DFT results

When Ti32C16PN16 (Cm, #8) (without spin polarization) is calculated with r²SCAN, the calculated band gap is 0.00 eV.
We ran G0W0@r²SCAN on Ta3SI4Cl3 (P3m1, #156) (start: r²SCAN) and found that its smallest vertical quasi-particle gap at the G₀W₀ level with an r²SCAN reference is 1.75 eV and its minimum direct gap minus fundamental gap from G0W0 on top of r2SCAN is 0.02 eV.
We ran r²SCAN on δ′-Ti2N (I41/amd, #141) and found that its magnetic moment is 0.00 Bohr magnetons per atom.
When alpha-BiAsO4 is calculated with r²SCAN, the shear modulus G is 42 GPa and the elastic modulus (E) is 108 GPa.
We ran HSE06+D3 on Ga(NO2)(NO3)4 (I-4) and found that its magnetic moment is 0.00 Bohr magnetons per atom.
When Ta3Te2 (P-3m1, #164) is calculated with r²SCAN+D4, the magnetic moment is 0.00 Bohr magnetons per atom.
We ran HSE06 on Cu2BeGeS4 (I-4, #82) and found that its average volume per atom is 17.3 Å3/atom.
When monoclinic Ga2S3 (Cc) is calculated with G0W0@r²SCAN, the calculated E_g^QP (G₀W₀) is 3.38 eV. Experimentally, it has a band gap of 3.2 eV.
When Ga4Al2O9 (C2/m, #12) is calculated with r²SCAN, the shear modulus G is 90 GPa and the elastic modulus (E) is 233 GPa.
When ZnGa2O4 (R-3, #148) is calculated with r²SCAN, the calculated band gap is 2.79 eV.
When the (010) surface of BaP10 (Cmc21) is calculated with r²SCAN, the E_vac − E_VBM is 4.13 eV.
We ran r²SCAN on the (010) surface of Hf5Zr2N2 (C2/m) and found that its work function Φ is 3.40 eV.
We ran a search for surface states (r²SCAN) on SrAlSiN3 (P21) (remark: may differ on a face or cut of like energy) and found that its calculated surface electronic gap from a semilocal exchange-correlation functional is 2.68 eV.
We ran r²SCAN+rVV10 on a (20-21)-oriented surface of LaIr3Ge2 (P6/mmm, #191) and found that its E_surf is 1.69 J m⁻².
When sulvanite-type Cu3VTe4 (P-43m) is calculated with DD-r²SCANH with spin-orbit coupling, the offset of the lowest direct gap above the band gap computed with DD-r²SCANH is 0.30 eV.
We ran r²SCAN on La2ThO4Te (P4/mmm) and found that its equilibrium crystal shape (ECS) elongation is 1, its flatness of the Wulff polyhedron is 1.37, its Wulff-shape surface energy Σγ_hkl A_hkl/ΣA_hkl is 0.741 J m⁻², its formation energy ΔE_f for a 5 nm crystallite is -3.498 eV atom⁻¹ and its sphericity of the Wulff shape is 0.86.